At the HSE06 level, Si_Sn in free-standing puckered monolayer SnSe (remark: a lower bound, as the guest's own compounds aren't counted; not checked against measurements) shows a ΔEf, neutral charge state, Sn-rich, Si supplied by diamond-cubic Si of 1.01 eV and a ΔEf, neutral charge state, Se-rich, Si supplied by diamond-cubic Si of 0.22 eV.